First-principles data

interstitial C near the interface of SiO2 on the polar faces of 4H-SiC, 6.1 Å into the 4H-SiC from interface 2, the C face, (000-1), of 4H-SiC against SiO2, bonded to 1 C + 2 Si at charge +2, bonded to 4 Si at charge -2; hybrid DFT (HSE06) (remark: one site in one model); net spin polarization N↑ − N↓ in charge state +1 1 Bohr magnetons; closest-neighbor bond length of the C atom, to another C, charge state +1 1.304 Å; IAO charge of the C atom, charge state +1 -0.53 e; peak single-atom spin from Hirshfeld population analysis, on C, in the +1 charge state 0.41 Bohr magnetons